First-principles data

According to DFT-r2SCAN, the neutral tantalum vacancy (V_Ta) (next to 3 Al, 12 Cr and 1 Ta) in AlCr8Ta2Hf (P3m1) (vs. pure elements, 36 atoms/cell) has a defect formation enthalpy ΔHf of 5.51 eV.
According to DFT-PBEsol, Zr substituting for Nb in NbMo4 (I4/m) (1 in 5) has a density of states N(E) averaged over approximately EF ± 0.4 eV of 0.554 states/eV per atom.
At the N12 level, a (010)-oriented Sn2Ni3CuAu surface (Cm) (t_film = 9.8 Å) shows a calculated Eg of 0.00 eV.
At the BEEF-vdW level, a (100)-oriented AlZr2Si2 surface (Immm) (t_film = 3.9 Å) shows a density of states N(E) averaged over approximately EF ± 0.2 eV of 0.777 states/eV per atom.
According to DFT-HSE06, the (100) surface of Ca2Pt2Sn (Immm) (6.7 Å film) (remark: doubtful: it includes the strain energy of another functional's geometry) has a surface energy σ of 1.00 J/m^2.
At the DFT-r2SCAN level, In2ZnZr3 (P4/mmm) shows a lattice parameter a of 3.114 Å and a length of lattice vector c of 12.82 Å.
According to r²SCAN+rVV10, the neutral fluorine vacancy (V_F) (next to 2 Ni) in a sheet of Bi2NiF8 (33-atom supercell) has a calculated maximum gap around the Fermi energy of 1.411 eV and a calculated E_gap (HOMO-LUMO) of 0.325 eV.
According to HSE06@PBE, the (001) surface plane of powellite (MoCaO4) (t_film = 5.7 Å) has a VBM depth below vacuum of 8.52 eV.